Computed values

ZrFe₄Au (#216), -0.5% biaxial strain in the (001) plane | r2SCAN | V/N: 14.1 Å3/atom
HfZrAsP (#160) | PET-OMat-S (machine-learned potential) | ΔHf: -1.22 eV per atom
Ca₂Au₂SeTeF₂ (#99) | r2SCAN | calculated density: 7.673 g/cm^3 | mean nearest-neighbor separation: 2.615 angstrom | lattice constant a: 4.033 angstrom | unit cell dimension c: 9.561 angstrom | average of the 8 shortest interatomic distances from the Au site: 2.865 angstrom
Sc₂Ni₂Pb (#71) | PET-OMat-S (machine-learned potential) | V/N: 17.9 Å3/atom
PoTe₃Cl₄ (#8) | PET-MAD-S 1.6+D3(BJ) (machine-learned potential) | Voigt–Reuss–Hill shear modulus: 10.99 GPa | VRH Young's modulus: 27.42 GPa | highest phonon frequency at q = 0 for the cell used in the calculation: 304.1 cm-1 | Poisson's ratio (Hill): 0.247
InGa₃P₃Sb (#156) | r2SCAN | lattice constant a: 4.044 angstrom | unit cell dimension c: 13.38 angstrom | calculated density: 4.722 g/cm^3 | mean nearest-neighbor separation: 2.428 angstrom
Tl₂O₂ClI (#25) | LDA | V/N: 22.7 Å3/atom
TiTaNbRu₃ (#156) | PBEsol (remark: without LO-TO splitting) | maximum zone-center phonon frequency (no LO-TO splitting): 220 cm-1
CaTiF6 (Fm-3m), -1% uniaxial strain along [110] | LDA | total energy per atom referenced to zero strain: 0.206 meV/atom | axial stress under uniaxial loading (tensile positive): -0.290 GPa
Ti₃Ag (#223), -3% biaxial strain in the (001) plane, other dimensions held | r2SCAN | mean nearest-neighbor separation: 2.565 angstrom | distance from titanium to the closest atom in its first coordination shell: 2.462 angstrom | longest Ti bond length in the first coordination shell: 3.109 angstrom
Fe₂InB₂ (#65), on the lattice of Fe2AlB2 | rMS-RPBEl | electronic density of states near the Fermi level (within about 0.2 eV): 0.293 states/eV per atom | spin polarisation near the Fermi level: -1.83 % | largest on-site spin moment: 1.407 μB
Ti₃N₂ (#167) | PBEsol | electronic density of states near the Fermi level (within about 0.2 eV): 0.414 states/eV per atom
ZrNbAlC (P63mc) | r2SCAN+SOC | electronic density of states near the Fermi level (within about 0.2 eV): 0.325 states/eV per atom
Sr₄PoS₃ (#221) | MGGAC | conduction-band effective mass: 0.40 m_e
Cd₂Al (#65) | vdW-DF-cx | electronic density of states near the Fermi level (within about 0.2 eV): 0.330 states/eV per atom
Fe₂Ta₂TeSe₅ (#6) | r2SCAN+D3(BJ) (remark: not the ground state) | calculated density: 7.193 g/cm^3 | mean nearest-neighbor separation: 2.495 angstrom | lattice constant a: 7.123 angstrom | b-axis lattice constant: 3.547 angstrom | unit cell dimension c: 9.591 angstrom | conventional unit cell angle β: 108.4 deg
GaAl₄PSb₄ (#160) | r2SCAN | conduction-band effective mass: 0.14 m_e
Ba3SeO6 (R-3) | PBEsol | V/N: 15.5 Å3/atom
Fe₃PdB₂ (#42) | PBEsol+DMFT | largest lasting magnetic moment of any d shell in the paramagnetic regime: 1.729 μB | largest instantaneous d-electron local moment: 2.304 μB | quasiparticle mass renormalization: 3.373
Mn₂Fe₄Al₃In₃ (#139) | PBEsol (remark: doubtful: it relaxed to a cell whose proportions differ from the given one's by over 8%; without LO-TO splitting) | maximum zone-center phonon frequency (no LO-TO splitting): 305 cm-1
Zr₂MoCu (#225) | PBEsol | bulk modulus K: 149 GPa
Na2Mg2SbBi (P4mm) | optPBE-vdW | ΔHf: -0.50 eV per atom
Cd₃SSe₂ (#36) | PET-OMat-S+D3(BJ) (machine-learned potential) | ΔHf: -0.59 eV per atom
AlB2-type tantalum diboride (#191) | r2SCAN | lattice constant a: 3.088 angstrom | unit cell dimension c: 3.311 angstrom | calculated density: 12.30 g/cm^3 | mean nearest-neighbor separation: 1.999 angstrom | distance from boron to the closest atom in its first coordination shell: 1.783 angstrom | longest B bond length in the first coordination shell: 1.783 angstrom [measured: a = 3.09, c = 3.28 Å (C32), density = 12.6 g/cm³ (AlB2 type, X-ray)]